Compound & System & Method & Remark & Result \\
\hline
unsupported (100) nanosheet comprising 6 cationic layers of antipolar Pbca-HfO2 & orientation given in the axes of a 10.0 × 5.2 × 5.0 Å cell, both faces clean & r²SCAN+rVV10 & not checked against measurements & E_surf (mean of both faces) 2.37 J m⁻²; ΔE vs. bulk monoclinic (P21/c) 672.4 meV per cation; bulk energy of the parent phase with respect to monoclinic P21/c bulk 24.0 meV per cation; abs(E_vac(top face) − E_vac(bottom face)) 0.00 eV \\
m-Hf0.5Zr0.5O2 (111) slab in vacuum (P21/c, 5 cation layers) & alternate-plane Hf/Zr ordering, 2×1 lateral supercell, bare surfaces & one-shot HSE06 on r²SCAN+rVV10 orbitals and geometries & not checked against measurements & E_surf (mean of both faces) 1.29 J m⁻²; ΔE vs. bulk monoclinic (P21/c) 395.5 meV per cation \\
m-ZrO2 (010) slab in vacuum (P21/c, 6 cation layers) & clean surface & LDA on r²SCAN+rVV10 geometries & not checked against measurements & E_surf (mean of both faces) 1.58 J m⁻²; ΔE vs. bulk monoclinic (P21/c) 440.5 meV per cation; abs(E_vac(top face) − E_vac(bottom face)) 0.00 eV \\